Calculated properties

BiNiY (P63mc, no. 186)
functional: r²SCAN
B0: 86 GPa